Calculated properties

At the vdW-DF2 level, GaInAg₂Te₄ in I-42m, no. 121 shows a formation energy per atom of -0.28 eV atom⁻¹.
At the GGA-PBEsol level, BaAg2Se2 in P-3m1 shows a formation energy per atom of -0.87 eV atom⁻¹.
According to SevenNet-l3i5 (machine-learned potential), HgPdTl₂Br₆ in C2/m, no. 12 has a formation energy per atom of -0.68 eV atom⁻¹.
At the rVV10 level, Au₃SF₂ in Immm, no. 71 shows a formation energy per atom of -0.42 eV atom⁻¹.
At the GGA-PBEsol level, Hg8S3SeTe4 in P3m1 shows a formation energy per atom of -0.13 eV atom⁻¹.
At the RPA@r2SCAN level, Ga₄N₃P in P3m1, no. 156 shows a formation energy per atom of -0.40 eV atom⁻¹.
According to PET-OMat-S (machine-learned potential), Y5B in R-3m has a formation energy per atom of 0.05 eV atom⁻¹.
At the rVV10 level, AlAsGeSe in P3m1, no. 156 shows a formation energy per atom of -0.38 eV atom⁻¹.
At the DFT-LDA level, MgNaSb in P4/nmm, no. 129 (remark: doubtful: it includes the strain energy of another functional's geometry) shows a formation energy per atom of -0.52 eV atom⁻¹.
According to r2SCAN+D3(BJ)-ATM, AgLiPd₂Zr₂ in Amm2, no. 38 has a formation energy per atom of -0.41 eV atom⁻¹.
At the DFT-LDA level, Al₂SeSBr₂ in P-1, no. 2 (remark: doubtful: it includes the strain energy of another functional's geometry) shows a formation energy per atom of -1.16 eV atom⁻¹.
According to DFT-LDA, Ir₄YSc in F-43m, no. 216 (remark: doubtful: it includes the strain energy of another functional's geometry) has a formation energy per atom of -0.76 eV atom⁻¹.